Formula  Space group  Case  Method  Remark  CBM depth below vacuum [eV]
ordered Mg0.5Hg0.5Se0.5Te0.5(11-20) surface  R3m  film thickness 11.1 Å  HSE06  -  4.11
α-PbO2-type germanium oxide(010) surface  -  film thickness 8.1 Å  PBEsol  -  6.52
Bi2InSbTe6  -  isolated sheet  WC  doubtful  4.57
C  Fd-3m  (110) surface, 8.8 Å film, hydrogen-capped  HSE06@PBE  -  0.82
pyrite-type CdS2(001) surface  Pa-3  film thickness 9.4 Å  PBE+rVV10L  -  3.88
GeSiO4  Pc  (010) surface, 10.2 Å film  PBE+D3  -  4.67
GeSSe  P3m1  sheet, 2 layers  LAK  -  5.79
InS  -  sheet  PBEsol  -  4.48
β-lead monoxide  -  isolated sheet, 2 layers thick  HSE06@PBE  -  2.22
CdZnSe2  P3m1  (11-20) surface, 6.2 Å film  LDA  -  4.20
yttrium sesquiselenide (Y2Se3)  R-3m  isolated sheet, 3 layers thick  PBE+D3(BJ)  -  4.74
PAsO4  Pnma  isolated sheet, 1 layer thick  r2SCAN+D3(BJ)  -  4.15